Calculated properties

Within DFT-r2SCAN, the (110) surface of ScNi2B2C (space group I4/mmm) (no spin) is found to have a specific surface energy of 2.09 J m-2.

Within r²SCAN+rVV10, the (10-2) surface of Rb2SnTe4 (space group P21/c) is found to have a specific surface energy of 0.18 J m-2.

The (111) surface of TaCuSi (space group P4/nmm) was studied in DFT-r2SCAN, where its specific surface energy equals 1.88 J m-2.

A (021)-oriented surface of Sc-Pt-Cd compound ScPtCd (space group #63) was studied in DFT-r2SCAN, where its specific surface energy equals 1.22 J m-2.